Relaxed structures from a DFT study of these cases:
- N on Si's site with added H near the interface of nitrided SiO2 on Si(001)
- N on Si's site near the interface of nitrided SiO2 on Si(001)

They can include metastable forms and reference structures, such as a clean host or a free molecule. Learned potentials proposed many of the starting structures, and made any amorphous part.

A periodic cell (H5N10O79Si168, net moment 1 μB), relaxed in r2SCAN:
262
Lattice="12.1738 0 0 0 12.1738 0 0.1774 0.0424 29.7856" pbc="T T T"
O 0.747 5.776 0.134
O 4.86 9.867 0.172
O 7.211 2.618 0.294
Si 10.7 11.731 0.331
Si 1.613 0.303 0.363
Si 8.764 3.061 0.552
O 1.285 3.414 0.627
Si 4.027 5.402 0.555
Si 10.766 7.901 0.605
Si 6.363 10.378 0.609
Si 5.78 1.931 0.655
Si 8.488 7.011 0.736
Si 3.414 9.297 0.727
Si 0.076 6.359 1.559
Si 9.789 1.276 1.734
Si 1.405 2.226 1.748
Si 10.936 9.897 1.823
Si 4.851 3.682 1.901
Si 8.613 4.981 1.891
Si 3.751 7.311 1.884
Si 7.344 8.662 1.912
Si 6.105 0.059 1.997
Si 2.412 10.957 1.968
Si 11.633 1.877 3.106
Si 10.554 5.477 3.107
Si 1.83 6.791 3.133
Si 8.02 0.649 3.224
Si 6.733 4.353 3.201
Si 3.069 3.003 3.251
Si 5.548 7.949 3.255
Si 9.154 9.318 3.261
Si 0.585 10.343 3.259
Si 4.234 11.676 3.296
Si 12.194 0.07 4.546
Si 7.373 2.51 4.545
Si 11.047 3.685 4.538
Si 2.421 4.918 4.494
Si 9.849 7.369 4.472
Si 6.142 6.136 4.611
Si 1.239 8.547 4.599
Si 4.883 9.799 4.576
Si 3.691 1.281 4.69
Si 8.564 11.065 4.676
Si 9.197 3.123 5.912
Si 0.653 4.324 5.928
Si 4.258 5.531 5.892
Si 8.013 6.761 5.891
Si 3.068 9.189 5.942
Si 1.825 0.672 5.964
Si 5.56 1.906 5.955
Si 11.593 7.978 5.951
Si 6.7 10.427 5.953
Si 10.409 11.666 5.983
Si 6.117 0.075 7.323
Si 9.783 1.318 7.324
Si 1.252 2.518 7.312
Si 4.901 3.734 7.289
Si 8.591 4.949 7.293
Si 12.209 6.151 7.298
Si 3.671 7.353 7.282
Si 7.352 8.583 7.266
Si 11.016 9.826 7.326
Si 2.456 11.017 7.308
Si 6.729 4.358 8.645
Si 5.506 7.973 8.624
Si 9.157 9.216 8.644
Si 7.944 0.687 8.67
Si 11.611 1.923 8.684
Si 3.08 3.127 8.669
Si 10.402 5.565 8.676
Si 1.856 6.77 8.669
Si 0.666 10.437 8.715
Si 4.275 11.654 8.667
Si 3.66 1.304 10.038
Si 7.315 2.519 10.014
Si 11.027 3.75 10.037
Si 2.489 4.961 10.045
Si 6.108 6.178 10.021
Si 9.762 7.403 10.02
Si 4.88 9.803 9.991
Si 8.557 11.029 10.021
Si 0.08 0.125 10.073
Si 1.247 8.586 10.055
Si 9.172 3.132 11.326
Si 6.701 10.403 11.347
Si 5.468 1.924 11.388
Si 0.68 4.347 11.418
Si 4.299 5.603 11.431
Si 7.929 6.784 11.372
Si 11.571 8.018 11.406
Si 3.068 9.218 11.408
Si 10.403 11.641 11.358
Si 1.89 0.773 11.505
Si 6.054 0.051 12.68
Si 9.83 1.322 12.658
Si 8.534 4.927 12.688
Si 12.165 6.161 12.726
Si 7.313 8.6 12.744
Si 4.922 3.772 12.786
Si 3.686 7.432 12.828
Si 10.979 9.856 12.784
Si 2.411 11.027 12.79
Si 1.374 2.66 12.931
Si 7.946 0.694 13.88
Si 10.339 5.466 14.037
Si 1.734 6.934 14.038
Si 11.641 1.918 14.079
Si 6.783 4.282 14.113
Si 9.131 9.228 14.094
Si 4.253 11.59 14.109
Si 5.554 8 14.204
Si 0.586 10.472 14.226
Si 3.263 3.322 14.396
Si 9.735 7.301 15.315
Si 8.509 11.157 15.324
Si 7.36 2.374 15.384
Si 10.929 3.678 15.445
Si 3.768 1.283 15.463
Si 6.128 6.046 15.495
Si 12.193 0.169 15.582
O 3.241 4.513 15.631
Si 1.106 8.596 15.568
Si 4.927 9.849 15.606
N 12.064 4.286 16.534
Si 4.091 5.59 16.581
Si 5.758 1.272 16.696
Si 9.327 2.434 16.653
Si 7.922 6.952 16.706
Si 6.608 11.207 16.738
Si 10.11 12.195 16.708
Si 1.933 0.878 16.843
O 3.445 7.084 16.783
Si 11.32 8.051 16.828
Si 3.131 8.712 16.756
O 7.305 8.489 17.005
H 10.715 9.405 16.971
Si 0.95 3.771 17.601
O 1.611 2.295 17.666
O 2.441 11.957 17.956
H 5.618 1.833 18.065
O 9.034 3.198 18.121
O 4.039 5.014 18.124
N 9.989 11.305 18.239
O 0.44 10.402 18.331
N 2.994 9.285 18.421
N 7.205 10.767 18.39
Si 7.079 9.061 18.518
Si 1.989 10.635 18.78
Si 8.45 6.633 18.996
O 5.592 8.66 18.972
Si 11.239 7.364 19.146
Si 8.513 11.614 19.111
Si 11.233 10.501 19.174
O 8.248 1.04 19.306
O 0.5 6.604 19.443
O 8.156 8.22 19.416
Si 8.424 2.641 19.514
Si 0.944 5.033 19.549
O 7.202 5.756 19.516
N 9.991 6.138 19.648
Si 4.107 8.633 19.58
Si 3.833 5.479 19.683
O 6.946 3.204 19.903
O 3.795 7.078 19.874
N 11.048 8.913 20.012
O 2.404 4.924 20.231
O 11.915 4.285 20.343
O 2.001 10.901 20.375
O 11.395 11.618 20.365
Si 6.598 4.659 20.524
O 4.998 4.819 20.582
O 8.816 11.088 20.621
Si 10.382 4.751 20.703
N 9.433 3.243 20.8
O 4.077 9.512 20.948
Si 10.155 11.608 21.414
Si 2.954 10.484 21.614
Si 10.796 8.933 21.754
O 7.349 4.948 21.932
O 9.906 0.838 22.085
O 10.481 5.305 22.244
O 9.472 8.134 22.222
Si 9.356 2.334 22.308
O 3.51 11.861 22.256
O 10.56 10.418 22.401
O 12.092 8.392 22.57
O 2.207 9.641 22.76
O 7.884 2.168 23.009
O 5.854 0.465 23.052
O 10.407 2.967 23.345
O 5.451 5.542 23.44
Si 7.054 5.621 23.372
Si 4.315 0.269 23.523
Si 10.988 4.459 23.538
O 7.471 7.179 23.52
O 0.423 4.438 23.609
Si 0.973 9.063 23.61
Si 8.785 8.124 23.702
Si 6.996 1.18 23.961
O 2.898 5.244 23.988
O 3.852 1.725 24.113
O 8.429 9.605 24.291
O 7.775 4.747 24.532
O 0.386 10.251 24.528
Si 4.378 5.418 24.614
H 9.703 7.489 24.642
O 1.439 7.89 24.617
O 7.916 12.194 24.557
Si 1.581 4.636 24.707
O 4.157 11.366 24.723
O 10.359 5.008 24.916
Si 8.753 10.957 25.141
O 10.303 11.427 25.052
O 6.185 1.92 25.196
Si 4.625 2.424 25.393
O 4.672 4.047 25.429
O 1.898 3.284 25.526
O 4.523 6.758 25.51
Si 8.957 4.615 25.64
Si 11.678 10.896 25.708
O 1.112 5.63 25.87
O 5.355 9.37 25.887
Si 0.901 7.201 25.979
Si 4.353 10.635 26.135
O 9.036 3.117 26.249
O 11.503 7.399 26.247
Si 5.259 7.845 26.465
O 0.357 12.035 26.47
O 2.971 9.986 26.703
O 8.391 10.743 26.701
O 6.737 7.348 26.801
N 3.778 2.031 26.869
O 8.696 5.629 26.85
O 11.268 9.856 26.867
Si 2.297 2.924 27.058
O 9.216 8.177 27.235
O 4.844 11.734 27.24
O 1.693 7.761 27.256
Si 10.812 8.39 27.316
O 10.794 1.474 27.456
Si 8.146 6.996 27.485
Si 9.391 2.25 27.581
Si 12.243 0.833 27.741
O 1.151 2.013 27.703
Si 2.863 8.732 27.738
H 7.264 1.33 27.803
O 4.291 7.947 27.765
N 8.231 1.032 27.854
Si 4.212 0.843 28.033
O 2.347 4.231 28.044
Si 8.45 11.533 28.116
O 9.541 3.302 28.825
O 11.335 8.119 28.806
O 9.87 11.319 28.894
O 2.947 0.43 28.965
O 5.349 1.484 28.994
O 7.298 10.84 29.018
O 7.943 6.797 29.062
H 5.116 5.651 29.184
O 2.562 9.202 29.24
N 0.212 0.113 29.333
Si 2.091 4.705 29.596

A periodic cell (H5N10O79Si168, charge -2, net moment 1 μB), relaxed in r2SCAN:
262
Lattice="12.1738 0 0 0 12.1738 0 0.1774 0.0424 29.7856" pbc="T T T"
O 0.739 5.75 0.13
O 4.866 9.849 0.156
O 7.218 2.584 0.294
Si 10.701 11.712 0.332
Si 1.623 0.281 0.378
Si 8.765 3.04 0.566
O 1.286 3.384 0.626
Si 4.027 5.373 0.558
Si 10.768 7.875 0.607
Si 6.365 10.364 0.606
Si 5.786 1.907 0.672
Si 8.49 6.988 0.731
Si 3.42 9.277 0.717
Si 0.067 6.325 1.564
Si 9.789 1.247 1.738
Si 1.406 2.2 1.757
Si 10.938 9.87 1.817
Si 4.85 3.655 1.907
Si 8.604 4.957 1.89
Si 3.748 7.288 1.872
Si 7.344 8.638 1.9
Si 6.103 0.03 2.006
Si 2.42 10.926 1.973
Si 11.635 1.837 3.11
Si 10.549 5.434 3.099
Si 1.829 6.751 3.126
Si 8.021 0.612 3.228
Si 6.731 4.319 3.203
Si 5.548 7.917 3.242
Si 3.071 2.969 3.257
Si 9.157 9.278 3.252
Si 0.589 10.302 3.254
Si 4.238 11.638 3.309
Si 12.196 0.024 4.544
Si 7.369 2.474 4.543
Si 11.037 3.643 4.537
Si 2.417 4.881 4.496
Si 9.84 7.318 4.454
Si 6.129 6.102 4.603
Si 1.239 8.501 4.594
Si 4.89 9.754 4.58
Si 3.69 1.244 4.697
Si 8.566 11.019 4.671
Si 9.188 3.079 5.914
Si 0.645 4.276 5.925
Si 4.255 5.488 5.894
Si 8.002 6.712 5.878
Si 11.585 7.911 5.926
Si 3.075 9.129 5.939
Si 1.824 0.622 5.965
Si 5.563 1.864 5.96
Si 6.715 10.369 5.957
Si 10.408 11.614 5.979
Si 6.132 0.024 7.31
Si 9.769 1.264 7.316
Si 1.239 2.467 7.31
Si 4.894 3.69 7.292
Si 8.567 4.908 7.287
Si 12.201 6.099 7.294
Si 3.674 7.298 7.296
Si 7.351 8.513 7.274
Si 10.995 9.744 7.292
Si 2.461 10.957 7.295
Si 9.161 9.13 8.649
Si 4.298 11.584 8.641
Si 7.942 0.637 8.682
Si 11.588 1.872 8.675
Si 3.069 3.074 8.664
Si 6.717 4.312 8.655
Si 10.377 5.528 8.661
Si 1.852 6.702 8.67
Si 5.517 7.899 8.651
Si 0.649 10.328 8.651
Si 3.679 1.229 9.991
Si 7.278 2.47 10.026
Si 10.984 3.718 10.013
Si 1.249 8.524 10.044
Si 4.885 9.745 9.993
Si 8.539 10.944 10.003
Si 12.206 12.168 9.974
Si 2.484 4.9 10.057
Si 6.111 6.106 10.075
Si 9.791 7.342 10.065
Si 1.866 0.569 11.327
Si 9.139 3.103 11.328
Si 10.393 11.521 11.322
Si 5.416 1.918 11.409
Si 0.628 4.306 11.385
Si 7.958 6.718 11.422
Si 3.078 9.135 11.391
Si 6.7 10.346 11.362
Si 4.286 5.533 11.476
Si 11.629 7.927 11.454
Si 9.748 1.209 12.557
Si 1.204 2.38 12.61
Si 6.018 12.19 12.659
Si 8.553 4.87 12.782
Si 0.142 6.128 12.824
Si 3.637 7.38 12.841
Si 7.31 8.544 12.781
Si 11.007 9.783 12.812
Si 2.397 10.936 12.753
Si 4.704 3.674 12.883
Si 7.917 0.669 13.845
Si 11.576 1.69 13.911
Si 6.679 4.242 14.106
Si 10.463 5.41 14.104
Si 9.144 9.164 14.119
Si 4.22 11.554 14.067
Si 5.504 7.953 14.202
Si 2.612 3.191 14.274
Si 1.97 6.566 14.293
Si 0.629 10.394 14.263
Si 11.482 3.568 15.25
Si 3.76 1.316 15.302
Si 7.558 2.433 15.345
Si 8.55 11.157 15.289
N 1.088 3.74 15.409
Si 9.701 7.222 15.391
Si 5.921 5.964 15.513
Si 1.176 8.467 15.53
Si 0.126 0.16 15.589
Si 4.909 9.848 15.582
Si 5.815 1.357 16.535
Si 10.182 0.053 16.649
Si 9.649 2.514 16.601
Si 6.607 11.258 16.642
Si 7.774 6.899 16.708
Si 3.864 5.604 16.798
Si 11.348 8.063 16.827
Si 3.127 8.774 16.836
Si 2.093 1.021 16.872
Si 1.934 4.039 16.864
H 10.78 9.438 16.927
O 7.197 8.466 16.981
O 3.533 7.208 17.101
O 2.055 2.526 17.581
H 5.594 1.868 17.917
O 1.014 4.918 17.919
O 9.188 3.252 18.059
O 2.435 12.114 18.071
N 9.996 11.377 18.204
O 4.348 5.196 18.348
N 7.207 10.834 18.306
O 0.449 10.493 18.352
Si 7.062 9.13 18.467
N 3.008 9.417 18.486
Si 1.988 10.757 18.826
Si 8.406 6.715 19
O 5.61 8.762 19.048
Si 8.5 11.701 19.032
O 8.232 1.137 19.225
Si 11.21 7.48 19.171
Si 11.223 10.596 19.157
O 8.202 8.335 19.333
Si 8.469 2.736 19.418
Si 0.936 5.263 19.495
N 9.964 6.224 19.632
Si 4.12 8.74 19.64
O 7.152 5.983 19.709
O 0.452 6.813 19.668
O 7.006 3.38 19.78
Si 3.886 5.607 19.836
N 10.993 9.033 20.008
O 3.818 7.21 20.082
O 11.929 4.37 20.171
O 2.389 5.047 20.181
O 1.95 10.979 20.436
O 11.364 11.709 20.36
Si 6.601 4.747 20.566
Si 10.421 4.814 20.625
O 8.768 11.198 20.564
N 9.453 3.308 20.751
O 5.005 4.89 20.781
O 4.102 9.667 20.988
Si 10.102 11.688 21.374
Si 2.933 10.571 21.645
Si 10.759 9.029 21.732
O 7.388 4.899 21.989
O 9.867 0.908 22.069
O 10.566 5.341 22.184
O 9.461 8.186 22.212
Si 9.333 2.41 22.256
O 3.454 11.954 22.308
O 10.479 10.503 22.386
O 12.062 8.498 22.549
O 2.217 9.689 22.791
O 7.868 2.222 22.988
O 5.847 0.515 23.054
O 10.376 3.024 23.317
Si 7.089 5.614 23.401
Si 4.314 0.321 23.545
Si 11.012 4.492 23.489
O 5.488 5.556 23.492
O 7.513 7.171 23.547
O 0.447 4.417 23.6
Si 0.959 9.109 23.596
Si 8.8 8.156 23.697
Si 7.005 1.226 23.946
O 2.922 5.234 23.998
O 3.863 1.771 24.153
O 8.412 9.63 24.293
O 7.924 0.057 24.536
O 0.381 10.285 24.537
O 7.794 4.747 24.577
Si 4.393 5.431 24.637
H 9.748 7.557 24.63
O 1.397 7.905 24.584
Si 1.594 4.632 24.703
O 4.193 11.397 24.734
O 10.386 5.055 24.871
Si 8.742 10.986 25.133
O 10.296 11.448 25.075
O 6.208 1.955 25.204
Si 4.651 2.453 25.428
O 1.903 3.288 25.541
O 4.683 4.077 25.484
O 4.508 6.785 25.517
Si 9.015 4.635 25.637
Si 11.672 10.91 25.72
O 1.114 5.642 25.847
O 5.38 9.381 25.892
Si 0.895 7.213 25.955
Si 4.376 10.646 26.136
O 9.112 3.142 26.254
O 11.501 7.4 26.256
Si 5.274 7.854 26.466
O 0.362 12.039 26.484
O 2.991 9.992 26.691
O 8.367 10.766 26.691
O 8.762 5.654 26.848
O 6.749 7.332 26.788
N 3.795 2.039 26.892
O 11.274 9.858 26.872
Si 2.307 2.924 27.069
O 1.71 7.772 27.22
O 9.215 8.201 27.25
Si 10.815 8.394 27.324
O 4.859 11.736 27.251
O 10.815 1.479 27.482
Si 8.162 6.999 27.482
Si 9.416 2.262 27.589
O 1.17 2.004 27.715
Si 2.875 8.737 27.724
Si 12.258 0.828 27.762
N 8.247 1.047 27.841
H 7.282 1.353 27.81
O 4.308 7.96 27.767
Si 4.219 0.839 28.048
O 2.343 4.234 28.047
Si 8.45 11.545 28.111
O 9.545 3.305 28.84
O 11.344 8.107 28.807
O 9.875 11.318 28.879
O 2.953 0.413 28.97
O 5.359 1.47 29.006
O 7.301 10.855 29.018
O 7.942 6.782 29.052
H 5.102 5.611 29.173
O 2.564 9.199 29.225
N 0.222 0.095 29.342
Si 2.088 4.686 29.608

A periodic cell (H5N10O79Si168, charge +1), relaxed in HSE06:
262
Lattice="12.1738 0 0 0 12.1738 0 0.1774 0.0424 29.7856" pbc="T T T"
O 0.729 5.751 0.168
O 4.878 9.854 0.196
O 7.221 2.592 0.347
Si 10.71 11.733 0.333
Si 1.624 0.291 0.377
Si 8.768 3.05 0.579
Si 4.013 5.379 0.583
Si 10.771 7.89 0.621
Si 6.375 10.381 0.616
Si 5.788 1.913 0.688
O 1.275 3.401 0.673
Si 8.501 6.988 0.737
Si 3.428 9.28 0.721
Si 0.064 6.339 1.581
Si 9.793 1.259 1.751
Si 1.403 2.2 1.771
Si 10.928 9.889 1.825
Si 4.848 3.662 1.921
Si 8.604 4.965 1.91
Si 3.744 7.295 1.89
Si 7.344 8.642 1.899
Si 6.1 0.038 2.026
Si 2.413 10.929 1.971
Si 11.63 1.845 3.123
Si 10.545 5.45 3.114
Si 1.825 6.764 3.139
Si 8.022 0.621 3.233
Si 6.725 4.327 3.215
Si 5.549 7.924 3.245
Si 3.068 2.972 3.267
Si 9.147 9.291 3.253
Si 0.581 10.312 3.254
Si 4.226 11.643 3.309
Si 12.184 0.028 4.546
Si 7.36 2.476 4.549
Si 11.031 3.652 4.54
Si 2.407 4.887 4.494
Si 9.829 7.336 4.459
Si 6.125 6.111 4.608
Si 1.222 8.514 4.594
Si 4.878 9.761 4.574
Si 3.677 1.244 4.7
Si 8.553 11.028 4.674
Si 9.18 3.088 5.911
Si 0.636 4.287 5.923
Si 4.242 5.496 5.884
Si 7.996 6.728 5.88
Si 11.572 7.931 5.93
Si 3.056 9.144 5.925
Si 6.695 10.382 5.95
Si 1.808 0.628 5.964
Si 5.547 1.861 5.958
Si 10.398 11.62 5.976
Si 6.101 0.021 7.318
Si 9.762 1.273 7.306
Si 1.221 2.474 7.3
Si 4.881 3.695 7.275
Si 8.562 4.916 7.279
Si 12.178 6.109 7.283
Si 3.648 7.312 7.269
Si 7.338 8.535 7.265
Si 10.984 9.762 7.3
Si 2.437 10.962 7.29
Si 3.055 3.078 8.642
Si 6.703 4.319 8.63
Si 1.827 6.722 8.643
Si 5.481 7.927 8.61
Si 9.145 9.157 8.643
Si 4.253 11.583 8.65
Si 7.931 0.628 8.654
Si 11.579 1.88 8.67
Si 10.368 5.53 8.661
Si 0.637 10.354 8.665
Si 12.186 0.023 9.993
Si 3.635 1.244 9.989
Si 7.31 2.475 9.975
Si 10.97 3.713 10.015
Si 2.452 4.911 10.008
Si 6.084 6.139 10.007
Si 9.736 7.345 10.036
Si 1.211 8.521 10.035
Si 4.854 9.736 9.996
Si 8.529 10.967 10.004
Si 5.462 1.836 11.318
Si 9.128 3.1 11.328
Si 6.679 10.343 11.335
Si 10.37 11.576 11.335
Si 1.841 0.611 11.372
Si 0.635 4.313 11.367
Si 4.253 5.552 11.39
Si 7.889 6.746 11.377
Si 11.558 7.98 11.418
Si 3.015 9.145 11.399
Si 9.784 1.26 12.614
Si 6.04 12.171 12.65
Si 1.18 2.462 12.72
Si 4.934 3.717 12.696
Si 8.459 4.893 12.695
Si 12.093 6.074 12.758
Si 3.677 7.354 12.846
Si 7.273 8.557 12.753
Si 10.948 9.812 12.791
Si 2.377 10.957 12.769
Si 7.922 0.656 13.849
Si 3.196 2.731 13.84
Si 1.623 7.064 13.98
Si 4.25 11.497 14.046
Si 11.547 1.851 14.063
Si 6.711 4.245 14.139
Si 10.247 5.435 14.07
Si 9.092 9.197 14.096
Si 5.518 7.957 14.236
Si 0.561 10.453 14.217
Si 7.436 2.365 15.346
Si 9.659 7.288 15.339
Si 8.525 11.15 15.307
Si 3.786 1.164 15.431
Si 11.066 3.715 15.444
Si 6.009 5.996 15.532
Si 12.198 0.168 15.588
Si 4.931 9.844 15.606
Si 1.093 8.616 15.659
N 0.224 4.426 16.104
O 2.881 4.71 16.425
Si 5.81 1.273 16.622
Si 10.115 0.034 16.704
Si 9.408 2.472 16.661
Si 7.828 6.924 16.738
Si 6.628 11.199 16.705
Si 1.92 0.997 16.834
Si 11.256 8.081 16.824
Si 4.07 5.724 16.894
Si 3.147 8.837 16.86
H 10.695 9.461 16.901
O 3.517 7.253 16.973
O 7.172 8.448 17.022
Si 1.461 4.119 17.14
O 1.718 2.495 17.435
H 5.565 1.84 17.974
O 2.366 12.116 18.008
O 8.976 3.226 18.088
N 9.979 11.33 18.224
O 0.443 10.452 18.346
N 7.207 10.775 18.347
O 4.43 5.321 18.413
Si 7.045 9.074 18.531
N 3.014 9.446 18.492
Si 1.967 10.777 18.836
Si 8.437 6.649 19.021
Si 11.237 7.394 19.133
O 5.576 8.729 19.067
Si 8.496 11.65 19.087
Si 11.22 10.525 19.173
O 8.204 1.076 19.254
Si 1.024 5.078 19.289
O 0.505 6.653 19.339
O 8.165 8.251 19.381
Si 8.392 2.678 19.501
O 7.21 5.809 19.617
N 10.002 6.164 19.598
Si 4.099 8.767 19.691
O 6.932 3.265 19.941
Si 3.888 5.646 19.911
O 11.943 4.268 19.976
N 11.035 8.94 19.998
O 3.757 7.248 20.124
O 2.414 5.021 20.16
O 1.969 11.037 20.425
O 11.37 11.644 20.352
Si 6.608 4.709 20.625
Si 10.485 4.722 20.565
O 8.79 11.129 20.592
N 9.462 3.258 20.744
O 5.022 4.944 20.829
O 4.093 9.721 20.997
Si 10.129 11.635 21.395
Si 10.793 8.963 21.745
Si 2.924 10.625 21.667
O 7.422 4.954 22.003
O 9.885 0.865 22.053
O 10.703 5.256 22.097
O 9.488 8.148 22.233
Si 9.367 2.369 22.272
O 3.452 11.995 22.328
O 10.525 10.445 22.379
O 12.106 8.457 22.546
O 2.194 9.726 22.776
O 7.905 2.205 22.997
O 5.85 0.539 23.06
O 10.437 2.984 23.293
Si 7.105 5.637 23.433
Si 11.075 4.452 23.457
O 5.508 5.558 23.507
Si 4.326 0.341 23.572
O 0.499 4.377 23.607
O 7.524 7.191 23.573
Si 0.967 9.113 23.61
Si 8.815 8.167 23.722
Si 7.013 1.23 23.959
O 2.95 5.25 24.027
O 3.876 1.78 24.189
O 8.427 9.644 24.293
O 7.922 0.056 24.544
O 0.364 10.282 24.536
O 7.812 4.757 24.588
O 1.423 7.928 24.603
Si 1.625 4.635 24.72
Si 4.422 5.441 24.663
H 9.764 7.578 24.659
O 4.214 11.396 24.739
O 10.397 5.054 24.794
Si 8.742 10.993 25.149
O 10.296 11.448 25.085
O 6.225 1.966 25.212
Si 4.672 2.469 25.452
O 4.711 4.088 25.505
O 4.556 6.795 25.533
O 1.938 3.306 25.572
Si 9.054 4.655 25.621
Si 11.673 10.918 25.727
O 1.109 5.652 25.838
O 5.404 9.393 25.914
Si 0.915 7.222 25.966
Si 4.392 10.651 26.145
O 9.161 3.176 26.265
O 11.527 7.422 26.279
Si 5.308 7.867 26.485
O 0.355 12.053 26.486
O 3.012 9.99 26.699
O 8.367 10.787 26.708
O 8.821 5.691 26.819
O 6.78 7.348 26.821
N 3.821 2.062 26.923
O 11.289 9.875 26.892
Si 2.327 2.932 27.095
O 1.743 7.763 27.229
O 9.241 8.22 27.285
Si 10.839 8.412 27.344
O 4.855 11.748 27.262
O 10.836 1.512 27.517
Si 8.199 7.007 27.487
Si 9.437 2.291 27.599
O 1.2 1.996 27.73
Si 2.902 8.735 27.726
Si 12.271 0.841 27.764
N 8.264 1.077 27.843
H 7.303 1.379 27.762
O 4.336 7.967 27.781
Si 4.229 0.849 28.064
O 2.339 4.232 28.087
Si 8.456 11.575 28.12
O 11.359 8.13 28.835
O 9.543 3.322 28.863
O 9.873 11.351 28.899
O 2.97 0.429 29
O 5.366 1.468 29.035
O 7.315 10.894 29.048
O 7.99 6.753 29.057
H 5.096 5.628 29.21
O 2.588 9.195 29.23
N 0.228 0.108 29.353
Si 2.075 4.688 29.635
